Simulation summary

We ran r2SCAN+U on Sr2MnSbO6 [I4/m] and found that its valence band edge splitting ΔEv between spin channels is 1.21 eV and its opposite-spin conduction band edge above the CBM is 1.35 eV.
We ran r2SCAN+U on Rb3Pu(PO4)2 [C2/m] and found that its valence band edge splitting ΔEv between spin channels is 2.09 eV and its opposite-spin conduction band edge above the CBM is 1.13 eV.
When C4H12CoO9 [Cc] is calculated with r2SCAN+U+rVV10, the valence band edge splitting ΔEv between spin channels is 0.27 eV and the opposite-spin conduction band edge above the CBM is 0.03 eV.
We ran DFT (r2SCAN) on LiAm2RuO6 [P21/c] and found that its valence band edge splitting ΔEv between spin channels is 0.78 eV and its opposite-spin conduction band edge above the CBM is 2.53 eV.
When LiCoP3O9 [P212121] is calculated with r2SCAN+U, the valence band edge splitting ΔEv between spin channels is 0.64 eV and the opposite-spin conduction band edge above the CBM is 1.43 eV.
We ran DFT (r2SCAN) on TlEuW2O8 [C2/c] and found that its valence band edge splitting ΔEv between spin channels is 0.01 eV and its opposite-spin conduction band edge above the CBM is 3.27 eV.
When Rb2NaPu3O12 [R-3m] is calculated with r2SCAN+U, the valence band edge splitting ΔEv between spin channels is 0.09 eV and the opposite-spin conduction band edge above the CBM is 0.05 eV.
When Mn3(P2O7)2 [P1] is calculated with r2SCAN+U, the valence band edge splitting ΔEv between spin channels is 1.31 eV and the opposite-spin conduction band edge above the CBM is 2.48 eV.
When CrTi5(PO4)6 [P1] is calculated with r2SCAN+U, the valence band edge splitting ΔEv between spin channels is 1.96 eV and the opposite-spin conduction band edge above the CBM is 0.98 eV.
We ran r2SCAN+U+rVV10 on RbSnVCl6 [P312] and found that its valence band edge splitting ΔEv between spin channels is 0.48 eV and its opposite-spin conduction band edge above the CBM is 1.47 eV.
We ran r2SCAN+U+rVV10 on Ni(H3PO4)2(H2PO4)2 [P-1] and found that its valence band edge splitting ΔEv between spin channels is 0.04 eV and its opposite-spin conduction band edge above the CBM is 1.24 eV.
We ran r2SCAN+rVV10 on NaUI4 [C2/m] and found that its valence band edge splitting ΔEv between spin channels is 1.94 eV and its opposite-spin conduction band edge above the CBM is 0.62 eV.
When CsK4Pu3O12 [C2/m] is calculated with r2SCAN+U, the valence band edge splitting ΔEv between spin channels is 0.51 eV and the opposite-spin conduction band edge above the CBM is 0.29 eV.
We ran r2SCAN+rVV10 on C12H24Cl4CuN6O8S2 [P-1] and found that its valence band edge splitting ΔEv between spin channels is 0.00 eV and its opposite-spin conduction band edge above the CBM is 1.68 eV.
When BaMnP2S8 [P-3] is calculated with DFT (r2SCAN), the valence band edge splitting ΔEv between spin channels is 0.06 eV and the opposite-spin conduction band edge above the CBM is 0.68 eV.
We ran r2SCAN+U+rVV10 on Cs3V2Br9 [P63/mmc] and found that its valence band edge splitting ΔEv between spin channels is 0.46 eV and its opposite-spin conduction band edge above the CBM is 1.13 eV.
We ran r2SCAN+U on Rb2PuF7 [C2/c] and found that its valence band edge splitting ΔEv between spin channels is 0.37 eV and its opposite-spin conduction band edge above the CBM is 0.97 eV.
When Mn3F8 [Cc] is calculated with r2SCAN+U+rVV10, the valence band edge splitting ΔEv between spin channels is 2.50 eV and the opposite-spin conduction band edge above the CBM is 1.88 eV.
When Na2Cu(CO3)2·3H2O [P21/c] is calculated with r2SCAN+U+rVV10, the valence band edge splitting ΔEv between spin channels is 0.30 eV and the opposite-spin conduction band edge above the CBM is 2.41 eV.
We ran r2SCAN+rVV10 on Rb2MgPu2Se6 [C2/m] and found that its valence band edge splitting ΔEv between spin channels is 0.48 eV and its opposite-spin conduction band edge above the CBM is 1.39 eV.
We ran r2SCAN+U on VF3 [C2/c] and found that its valence band edge splitting ΔEv between spin channels is 3.79 eV and its opposite-spin conduction band edge above the CBM is 1.21 eV.
When Na3CePu3S8 [R-3m] is calculated with r2SCAN+rVV10, the valence band edge splitting ΔEv between spin channels is 1.48 eV and the opposite-spin conduction band edge above the CBM is 0.27 eV.
When Mn3Fe2Sn(PO4)6 [P1] is calculated with r2SCAN+U, the valence band edge splitting ΔEv between spin channels is 0.01 eV and the opposite-spin conduction band edge above the CBM is 0.56 eV.
When K2YbMoO4(PO4) [Ibca] is calculated with DFT (r2SCAN), the valence band edge splitting ΔEv between spin channels is 0.25 eV and the opposite-spin conduction band edge above the CBM is 3.05 eV.